Calculated properties

At the B3LYP level, trigonal Al₁₇Au₁₈TlS₃₆ (P3̄m1) shows a calculated band-gap energy of 2.5 eV.
According to the study of adsorption in BEEF-vdW (on RPBE's structures), the (010) surface of orthorhombic PtBiTe (Pca2₁) has a standard deviation of the hydrogen adsorption energy over the BEEF-vdW ensemble of 0.11 eV, a BEEF-vdW ensemble standard deviation of the CO adsorption energy of 0.13 eV and a BEEF-vdW error estimate for the adsorption energy of H relative to that of CO of 0.10 eV.
According to r2SCAN meta-GGA, the (202̄1) surface of hexagonal SrNaSb (P6̄2m) has a γ_surf of 0.6 J m⁻².
At the r2SCAN+rVV10 level, Ga3SbCl6 (P21) shows a magnetic moment per atom of 0.0 Bohr magnetons per atom.
According to r2SCAN meta-GGA, Heᵢ in δ-Al₃Ni₂ (P3̄m1) (remark: in a cell of 15 atoms) has an interstitial helium binding energy of -1.69 eV and a ΔV_rel(He_i) of 3.6 Å³.
According to r2SCAN meta-GGA, neutral V_Rb in rhombohedral Ir₆Ba₃RbO₁₉ (R3) has a change in net magnetic moment per vacancy of 0.48 μ_B.
According to r2SCAN meta-GGA, the (021) surface of orthorhombic Zn₅ReZr₆ (Cmmm) has a γ_surf of 1.9 J m⁻².
At the r2SCAN meta-GGA level, the (001) surface of tetragonal Ni₆TaTe₂ (I4mm) shows a r2SCAN energy change on adsorption of H₂O without dissociation of -0.29 eV.
According to r2SCAN meta-GGA, the (101̄1) surface of rhombohedral W₆SrO₁₂ (R3̄) has a VBM depth below vacuum of 4.8 eV.
At the RPBE level, the (110) surface of cubic Ga₄Mn (Im3̄m) shows a ΔE_H (RPBE) of -0.24 eV.
At the HSE06 hybrid DFT level, monoclinic Al₂ZnCuSi₃BN₈ (Pc) shows a magnetic moment per atom of 0.0 Bohr magnetons per atom.
At the r2SCAN+rVV10 level, monoclinic Ga₃Cs₄BTe₈ (Cc) shows an elongation of the equilibrium crystal habit of 1.01.